compound	symmetry	functional	result
Ag₂Sn₃Se₆	C2/m	r2SCAN	Ag-4d N(EF) per eV per Ag atom 0.049; Sn-5s N(EF) per eV per Sn atom 0.26; Sn-5p N(EF) per eV per Sn atom 0.046; Se-4p N(EF) per eV per Se atom 0.26
Nb₂Ni₂Sn	Cmmm	r2SCAN	Nb-4d N(EF) per eV per Nb atom 0.76; Ni-3d N(EF) per eV per Ni atom 0.47; Sn-5s N(EF) per eV per Sn atom 0.030; Sn-5p N(EF) per eV per Sn atom 0.20
ScIrCuAl	F4̄3m	r2SCAN	Sc-3d N(EF) per eV per Sc atom 0.58; Ir-5d N(EF) per eV per Ir atom 0.56; Cu-3d N(EF) per eV per Cu atom 0.16; Al-3p N(EF) per eV per Al atom 0.50
BaPdZrSe₃	P2₁/m	r²SCAN+rVV10	Ba-5d N(EF) per eV per Ba atom 0.026; Pd-4d N(EF) per eV per Pd atom 0.10; Zr-4d N(EF) per eV per Zr atom 0.066; Se-4p N(EF) per eV per Se atom 0.043
CeMgNi₄	F4̄3m	r2SCAN	Ce-5d N(EF) per eV per Ce atom 0.13; Ce-4f N(EF) per eV per Ce atom 0.29; Ni-3d N(EF) per eV per Ni atom 0.27
LaSc₂Ag	P4/mmm	r2SCAN	La-5d N(EF) per eV per La atom 0.90; La-4f N(EF) per eV per La atom 0.11; Sc-3d N(EF) per eV per Sc atom 1.07; Ag-4d N(EF) per eV per Ag atom 0.10
Ni2IrZn3	P-3m1	r2SCAN	Ni-3d N(EF) per eV per Ni atom 0.26; Ir-5d N(EF) per eV per Ir atom 0.25; Zn-3d N(EF) per eV per Zn atom 0.010
Ba₂NiPt	R3m	r²SCAN+rVV10	Ba-5d N(EF) per eV per Ba atom 0.45; Ni-3d N(EF) per eV per Ni atom 0.35; Pt-5d N(EF) per eV per Pt atom 0.14